Fe$_{3}$Pt(1 0 0) surface (I4/mmm), film 5.5 angstroms in thickness by HISS (remark: doubtful: the run may have ended in a false, metastable or unconverged electronic or spin state) → density of states N(E) averaged over approximately E$_{F}$ ± 0.2 eV 0.216 states/eV per atom, near-E$_{F}$ spin polarization -5.18 %, maximum spin magnetic moment on a single atom 3.453 μ_B
ZrTe$_{3}$ (P2$_{1}$/m) by rVV10 → density of states N(E) averaged over approximately E$_{F}$ ± 0.2 eV 0.327 states/eV per atom
WAg (Cmme) by DFT-PBEsol → density of states N(E) averaged over approximately E$_{F}$ ± 0.2 eV 0.491 states/eV per atom, mean Fermi velocity ⟨v$_{F}$⟩ 5.631 10⁵ m/s
Ti$_{6}$CO$_{2}$(0 0 1) surface (Pnnm), film 4.4 angstroms in thickness by DFT-PBEsol → density of states N(E) averaged over approximately E$_{F}$ ± 0.2 eV 0.820 states/eV per atom
TaNbMoMn (P4mm) by MS0 → density of states N(E) averaged over approximately E$_{F}$ ± 0.2 eV 0.741 states/eV per atom, mean Fermi velocity ⟨v$_{F}$⟩ 4.595 10⁵ m/s
LaSc$_{5}$Zn$_{4}$(1 0 1) surface (P4/mmm), film 13.1 angstroms in thickness by r2SCAN+SOC → density of states N(E) averaged over approximately E$_{F}$ ± 0.2 eV 1.036 states/eV per atom
MgRuCoGe(1 1 0) surface (F-43m), film 6.3 angstroms in thickness by DFT-PBEsol → density of states N(E) averaged over approximately E$_{F}$ ± 0.2 eV 1.104 states/eV per atom, near-E$_{F}$ spin polarization -36.01 %, maximum spin magnetic moment on a single atom 0.664 μ_B
BaSrPt (P3m1) by DFT-HSE06 → density of states N(E) averaged over approximately E$_{F}$ ± 0.2 eV 0.354 states/eV per atom